Calculated properties

* an O vacancy with added S near the interface of amorphous SiO2 on amorphous InGaZnO4 (model 2), 0.5 Å into the amorphous InGaZnO4 from interface 1: hybrid DFT (HSE06) (remark: one site in one model; includes a wider rearrangement of the stack; not checked against measurements) S binding energy at fixed charge state q = +1 (free-atom reference, positive = bound) 3.43 eV, S binding energy at fixed charge state q = 0 (free-atom reference, positive = bound) 5.21 eV